an intermediate of the gas-phase ligand exchange GaH(CH3)2 + BH3 → GaH2(CH3) + BH2CH3, singlet, with both the old and the new bonds by r2SCAN-D4//ωB97X-D3(BJ) (remark: not checked against measurements) -> ΔH_298 with respect to the isolated reactants -125.2 kJ/mol
inward Cl transport at the C54-TiSi2(131) surface terminated by both Si and Ti, axes a < b < c, 1.4 Cl atoms/nm², from its most stable site on the surface to that 2.15 to 4.3 Å deep by BEEF-vdW on rescaled rev-vdW-DF2 geometries (remark: not checked against measurements; the saddle leads to a state with a displaced host atom) -> Ea (overall, without ZPE) 6.90 eV
Ge(111):H with one H on every atop site, gain peak (mostly the umbrella of CH3 bonded to Si) in the infrared difference spectrum (after less before, reacting groups only, field normal to the surface, 20 cm-1 line width) of the step Ge-H* + SiMe3(NMe2) → Ge-SiMe3* + HNMe2, cell area 1.2 nm² by r2SCAN+rVV10 (remark: not checked against measurements; the product may have lower forms) -> per-cell gain in infrared absorption intensity, given as that of one equally tall line 1.9 km/mol
baddeleyite (zirconium(IV) oxide), substitutional technetium impurity at the zirconium site, spin magnetic moments of 2 and 1 μB in charge states -3 and -4, respectively, metastable in charge state -4 by DD-r2SCAN (remark: one charge is never the lowest (negative U); the spin is unsure; from an extrapolated curve; such values missed their lab check) -> energy released on relaxing charge state -4 from the equilibrium geometry of charge state -3 to its own 1.07 eV, mean number of phonons emitted (Huang–Rhys factor) on relaxing in charge state -4 from the charge -3 geometry 33
ferroelectric o-phase (Pca21) Hf0.5Zr0.5O2 (001) layer between two grounded Ti-terminated TiN (111) contacts, 8 cation planes thick, ordered alloy, rock-salt TiN strained to fit the film, single domain, polarization counted from cubic fluorite, with Al in place of all the outermost cations and 1/2 O removed for each outermost cation at its top interface, polarized toward the top interface by r2SCAN+rVV10 (remark: not checked against measurements; an interface reacted; the reference film became distorted at an interface) -> shift in the top-electrode electron injection barrier, referenced to the stoichiometric interface 0.17 eV
amorphous indium gallium zinc oxide with an atomic ratio of In:Ga:Zn = 2:1:1, In atom (with a share of the trapped electrons; neighbours O at 2.19, 2.20 and 2.26 Å; nearest metal Zn at 2.61 Å; 2.71 Å from the defect) at interstitial H (charge -1; as a hydroxyl; nearest metals Ga at 2.4 Å, In at 2.5 Å, Ga at 2.7 Å, Zn at 2.7 Å and In at 2.7 Å) by LAK on r2SCAN geometries (remark: such values missed their lab check, which had only other elements; a learned potential made the glass; metals trap two of the electrons, and in HSE06 such forms are almost never as stable as charge +1; includes a lasting rearrangement of the glass) -> ¹¹⁵In NQCC (C_Q) -375 MHz, quadrupolar asymmetry 0.15
second transition state for Ta–O bond cleavage in TaO(OH)2-OTaO(OH)2 (Ta2O5 cluster model) by H3PO4 in aqueous solution, 4 further explicit waters, etchant at 1 mol/L, a path on which the metal first binds the new group; at this point: Ta-O forms by B3LYP-D4/C-PCM -> tantalum–oxygen separation along the bond to the leaving group 1.929 Å, imaginary-mode frequency νi (magnitude) 69 cm-1, length of the partially formed Ta-O bond 2.843 Å, bond angle between the attacking and departing groups 82 deg
α-quartz silicon(IV) oxide (P3221, no. 154), substitutional arsenic impurity at the silicon site neighboring a substitutional carbon impurity at the oxygen site, spin magnetic moments of 0 and 1 μB in charge states -1 and -2, respectively, metastable in charge state -1 by DD-r2SCAN + one-dimensional multiphonon theory with HSE06 coupling (remark: it has rearranged away from the named sites; one charge is never the lowest (negative U); the pair isn't bound at some charges; the repulsion is overstated; such values missed their lab check badly, and real capture can be far faster) -> direct multiphonon electron capture cross-section at 300 K, charge state -1 4.3e-22 cm²
amorphous In-Zn oxide (In:Zn = 1:5), O atom (bonded to 4 Zn; 2.62 Å from the defect) at interstitial H (charge -1; as H on metal; nearest metals Zn at 1.6 Å, Zn at 1.6 Å, Zn at 2.6 Å, Zn at 2.7 Å and Zn at 2.9 Å) by LAK on r2SCAN geometries (remark: such values missed their lab check; a learned potential made the glass; the structure isn't a minimum in HSE06; usually not the lowest form at this charge; includes a lasting rearrangement of the glass) -> ¹⁷O QCC (C_Q) 2.57 MHz
4H-carborundum, substitutional vanadium impurity at the silicon site neighboring a fluorine interstitial defect, 4H polytype, charge -2, spin 1, on the hexagonal site of Si, about Cs symmetry, nucleus: Si with 4 C at 1.81 to 1.91 Å, 3.1 Å from the atom with the most spin, mean of 2 alike by r2SCAN on HSE06 geometries (remark: the isotropic part lacks core polarization) -> isotropic hyperfine constant a(²⁹Si) -11.9 MHz, anisotropic ²⁹Si hyperfine constant b (A∥ = a + 2b) -0.65 MHz
AlN(0001), with three F for every four top Al atoms, surface Al atom (bonded to 3 N and F; 1.8 Å below the adsorbate-free surface's top heavy atom; Al-N 1.86 to 1.93 Å, Al-F 1.90 Å) beside intact adsorbed AlCl3, coverage 1.00 per nm² by HSE06 ΔSCF on r2SCAN+rVV10 geometries (remark: its lab check passed, but had no case like this; the slab has an unscreened polarization field; partly dissociated, with a bond stretched by over 18%; the slab's own field lowers the top's lines by roughly 0.55 eV against the substrate's; its calibration, in a metal, may not carry over; at best metastable, as a reacted form is lower; a bond of the surface opens) -> Al 2p3/2 binding energy (referenced to the vacuum level of the adsorbate-free surface, calibrated to one measured line) 80.93 eV
zinc-blende ZnSe (F-43m), In on Zn's site next to N on Se's site, charge 0, C3v symmetry, local vibrational mode: the 2nd highest of 2, 2-fold degenerate by HSE06 at r2SCAN's lattice -> vibrational wavenumber in the harmonic approximation using a cell with 64 sites and a single k point 525 cm-1